Relaxed structures from a DFT study of In on Ga's site in Ga3AlAs4 (P-43m)

They can include metastable forms and reference structures, such as a clean host or a free molecule. Learned potentials proposed many of the starting structures, and made any amorphous part.

A periodic cell (Al6As24Ga17In), relaxed in r2SCAN:
48
Lattice="-5.6712 -5.6712 5.6712 -5.6712 5.6712 5.6712 -5.6712 0 -11.3425" pbc="T T T"
As -7.086 -1.416 -9.924
As -7.169 1.327 -7.005
Ga -8.478 -2.84 -5.688
Ga -8.533 2.832 -5.656
Al -5.669 -0.028 -5.643
As -9.841 -4.344 -4.336
As -4.244 1.409 -4.256
As -7.083 -1.435 -4.231
As -9.935 1.413 -4.24
In -11.339 -2.842 -2.836
Ga -5.666 -2.835 -2.809
Ga -8.474 0.025 -2.833
Ga -2.834 -0.009 -2.836
Ga -11.34 2.837 -2.836
As -4.253 -1.409 -1.405
As -12.745 1.412 -1.431
As -7.066 1.439 -1.416
As -9.924 4.256 -1.417
As -9.841 -1.335 -1.334
Ga -8.479 -2.836 0.026
Al -11.337 0.028 0.025
Al -5.671 0.005 0.003
Ga -8.506 2.839 -0.002
As -12.741 -1.436 1.403
As -7.075 -1.407 1.435
As -9.924 1.44 1.435
As -4.248 1.412 1.413
As -7.085 4.262 1.406
Ga -11.326 -2.836 2.823
Ga -5.682 -2.836 2.848
Ga -14.146 -0.033 2.834
Ga -8.504 0.011 2.836
Ga -2.863 -0.033 2.838
Ga -5.671 2.836 2.807
As -9.934 -1.406 4.238
As -7.084 1.441 4.236
As -4.256 4.237 4.232
As -7.093 -4.262 4.255
As -4.269 -1.434 4.27
As -12.759 1.412 4.259
Ga -8.531 -2.837 5.643
Al -5.674 0.029 5.648
Al -5.671 5.644 5.645
Al -11.34 0.005 5.67
Ga -8.504 2.839 5.672
As -7.167 -1.336 7.005
As -9.942 1.438 7.087
Ga -8.534 0.025 8.503

A periodic cell (Al12As48Ga35In), relaxed in r2SCAN:
96
Lattice="5.6712 11.3425 5.6712 5.6712 5.6712 -11.3425 -5.6712 11.3425 -5.6712" pbc="T T T"
Ga 0.003 14.175 -14.176
As 1.415 15.6 -12.759
Ga 2.836 14.181 -11.344
Al -0.003 16.991 -11.318
Ga 2.862 19.851 -11.318
As 4.172 10.001 -10.005
As 1.401 12.776 -9.934
As 7.087 12.757 -9.924
As -1.423 15.584 -9.912
As 4.256 15.596 -9.925
As 1.417 18.43 -9.925
As 4.271 21.274 -9.913
In 5.67 8.503 -8.508
Ga -2.829 11.338 -8.509
Ga 2.806 11.365 -8.509
Ga -0.001 14.179 -8.507
Ga 5.674 14.178 -8.504
Ga 2.838 17.011 -8.505
Ga 0 19.848 -8.504
Ga 5.671 19.843 -8.507
Ga 2.837 22.687 -8.504
As 1.416 9.919 -7.091
As -1.396 12.749 -7.101
As 4.254 12.756 -7.09
As 1.417 15.595 -7.089
As 7.09 15.595 -7.083
As 4.256 18.426 -7.087
As 9.925 18.426 -7.087
As 1.418 21.269 -7.086
As 7.07 21.27 -7.101
As 4.253 24.104 -7.085
As 4.171 7.005 -7.008
As 7.168 10.004 -7.011
Al -0.005 5.67 -5.663
Ga -2.831 8.503 -5.672
Al 0.008 11.338 -5.673
Ga -2.807 14.174 -5.698
Ga 2.835 14.176 -5.672
Ga 8.512 14.178 -5.666
Al 0 17.006 -5.675
Al 5.672 17.01 -5.67
Ga 2.836 19.845 -5.675
Ga 8.478 19.846 -5.696
Al 5.669 22.686 -5.674
Ga 2.809 8.502 -5.643
Al 5.673 11.363 -5.649
As -1.395 9.911 -4.263
As 4.256 9.923 -4.254
As -4.17 12.677 -4.334
As 1.418 12.756 -4.254
As -1.413 15.594 -4.254
As 4.254 15.596 -4.257
As 9.932 15.597 -4.253
As 1.42 18.417 -4.265
As 7.088 18.424 -4.252
As 4.256 21.266 -4.261
As 1.401 7.08 -4.233
As 7.086 12.773 -4.238
Ga 0.016 19.846 -2.853
Ga 2.835 5.666 -2.829
Ga 0.001 8.506 -2.829
Ga -2.806 11.314 -2.837
Ga 2.834 11.336 -2.833
Ga 0.005 14.177 -2.833
Ga 5.657 14.174 -2.828
Ga -2.806 17.039 -2.835
Ga 2.838 17.009 -2.835
Ga 8.48 16.979 -2.831
Ga 5.667 19.845 -2.839
As 1.413 4.251 -1.413
As -1.422 7.099 -1.427
As 4.254 7.084 -1.415
As 1.417 9.924 -1.411
As 4.248 12.75 -1.412
As -1.416 12.759 -1.417
As 1.419 15.597 -1.412
As 7.064 15.581 -1.406
As -1.394 18.45 -1.417
As 4.256 18.424 -1.416
As 1.424 21.253 -1.433
Al -0.003 5.692 -0.02
Ga 2.837 8.504 0.003
Al -0.001 11.34 0
Al 5.67 11.339 0.001
Ga 2.835 14.173 0.005
Ga 8.501 14.174 0.003
Al 0.004 17.016 0
Al 0.005 22.66 -0.025
As 4.256 9.924 1.415
As 1.415 12.753 1.415
As 7.087 12.752 1.419
As 4.253 15.594 1.42
As 1.419 18.43 1.415
Ga 2.835 11.338 2.834
Ga 5.671 14.172 2.837
Ga 2.833 17.011 2.834

A periodic cell (Al6As24Ga17In), relaxed in HSE06:
48
Lattice="-5.6712 -5.6712 5.6712 -5.6712 5.6712 5.6712 -5.6712 0 -11.3425" pbc="T T T"
As -7.086 -1.416 -9.924
As -7.169 1.327 -7.005
Ga -8.478 -2.84 -5.688
Ga -8.533 2.832 -5.656
Al -5.669 -0.028 -5.643
As -9.841 -4.344 -4.336
As -4.244 1.409 -4.256
As -7.083 -1.435 -4.231
As -9.935 1.413 -4.24
In -11.339 -2.842 -2.836
Ga -5.666 -2.835 -2.809
Ga -8.474 0.025 -2.833
Ga -2.834 -0.009 -2.836
Ga -11.34 2.837 -2.836
As -4.253 -1.409 -1.405
As -12.745 1.412 -1.431
As -7.066 1.439 -1.416
As -9.924 4.256 -1.417
As -9.841 -1.335 -1.334
Ga -8.479 -2.836 0.026
Al -11.337 0.028 0.025
Al -5.671 0.005 0.003
Ga -8.506 2.839 -0.002
As -12.741 -1.436 1.403
As -7.075 -1.407 1.435
As -9.924 1.44 1.435
As -4.248 1.412 1.413
As -7.085 4.262 1.406
Ga -11.326 -2.836 2.823
Ga -5.682 -2.836 2.848
Ga -14.146 -0.033 2.834
Ga -8.504 0.011 2.836
Ga -2.863 -0.033 2.838
Ga -5.671 2.836 2.807
As -9.934 -1.406 4.238
As -7.084 1.441 4.236
As -4.256 4.237 4.232
As -7.093 -4.262 4.255
As -4.269 -1.434 4.27
As -12.759 1.412 4.259
Ga -8.531 -2.837 5.643
Al -5.674 0.029 5.648
Al -5.671 5.644 5.645
Al -11.34 0.005 5.67
Ga -8.504 2.839 5.672
As -7.167 -1.336 7.005
As -9.942 1.438 7.087
Ga -8.534 0.025 8.503

A periodic cell (Al6As24Ga17In), relaxed in DD-RSH-CAM:
48
Lattice="-5.6712 -5.6712 5.6712 -5.6712 5.6712 5.6712 -5.6712 0 -11.3425" pbc="T T T"
As -7.081 -1.413 -9.925
As -7.155 1.335 -7.014
Ga -8.482 -2.839 -5.685
Ga -8.529 2.831 -5.659
Al -5.671 -0.025 -5.646
As -9.853 -4.336 -4.328
As -4.25 1.407 -4.259
As -7.082 -1.431 -4.234
As -9.937 1.411 -4.246
In -11.339 -2.838 -2.836
Ga -5.667 -2.835 -2.811
Ga -8.48 0.023 -2.833
Ga -2.833 -0.006 -2.836
Ga -11.34 2.835 -2.835
As -4.254 -1.409 -1.405
As -12.743 1.412 -1.425
As -7.064 1.432 -1.414
As -9.929 4.259 -1.416
As -9.853 -1.342 -1.34
Ga -8.482 -2.836 0.024
Al -11.335 0.025 0.022
Al -5.668 0.004 0.003
Ga -8.507 2.839 -0.005
As -12.739 -1.431 1.401
As -7.073 -1.406 1.43
As -9.926 1.436 1.431
As -4.25 1.411 1.411
As -7.085 4.262 1.405
Ga -11.328 -2.835 2.824
Ga -5.681 -2.835 2.847
Ga -14.15 -0.03 2.834
Ga -8.505 0.009 2.836
Ga -2.86 -0.029 2.838
Ga -5.671 2.837 2.811
As -9.937 -1.405 4.243
As -7.082 1.436 4.24
As -4.256 4.241 4.235
As -7.087 -4.264 4.259
As -4.27 -1.431 4.271
As -12.758 1.411 4.261
Ga -8.527 -2.836 5.646
Al -5.669 5.646 5.648
Al -11.342 0.005 5.67
Al -5.675 0.025 5.651
Ga -8.503 2.839 5.674
As -7.156 -1.343 7.011
As -9.943 1.432 7.086
Ga -8.529 0.022 8.504
